Calculations on InGaO₃ II with HSE06 yield a theoretical bandgap of 3.3 eV. In experiments on InGaO3 (β-Ga2O3 type, C2/m), the band gap is 3.3 eV (approximate).